HSE06 ΔSCF on r2SCAN+rVV10 geometries gives a surface In atom (bonded to 4 O, and to O of the adsorbate; 0.9 Å below the adsorbate-free surface's top heavy atom) beside adsorbed atomic O on bare bixbyite In2O3(111) (coverage 0.56 per nm²) (remark: its calibration, in a metal, may not carry over; a bond of the surface opens) an In 3d5/2 binding energy (referenced to the vacuum level of the adsorbate-free surface, calibrated to one measured line) of 449.12 eV.